Computed values

H2FSi-OH by CCSD(T) at the basis limit → Si-O bond energy 5.777 eV, reaction energy with atomic fluorine -1.173 eV
H2(HO)Si-OSiF3 by OrbMol (a learned potential, on PBE0 structures) → Si-O bond energy 6.212 eV, reaction energy with atomic fluorine -0.385 eV
compound F2(H3C)Si–OSiF3 by CCSD(T) (PySCF, jul-cc-pV(D+d)Z) → Si-O bond energy 6.039 eV, ΔE for the reaction with a CF radical -1.392 eV